Computed values

DFT-PBEsol predicts that MgMoN2 (P6_3/mmc) has a lowest zone-center optical phonon frequency (negative if imaginary) of 121.7 cm⁻¹, an average lattice thermal conductivity at 300 K of 55.19 W/mK, a basal-plane (⊥ c) lattice thermal conductivity at T = 300 K of 68.60 W/mK, a κL along the c axis at 300 K of 28.38 W/mK and a mean phonon thermal conductivity κph at 300 K, excluding phonon-isotope scattering of 67.77 W/mK.